Calculated properties

optB88-vdW//r2SCAN+rVV10 predicts that the reaction O-H* + CoCp2 → O-Co(C5H5)* + CpH (CoCp2 = bis(cyclopentadienyl)cobalt) on methylated a-SiO$_2$ (SiOCH model) with 2.8 Si-CH$_3$ and 1.4 OH per nm² (1.45 nm² supercell) (remark: r2SCAN+rVV10 missed its lab check on barriers; a spin crossing wasn't calculated; one patch of a glass that a learned potential made; the slab may have a lower form) has an activation energy E$_a$ referenced to the adsorbed state of 1.12 eV and a transition-state energy relative to the separated reactants of 0.29 eV.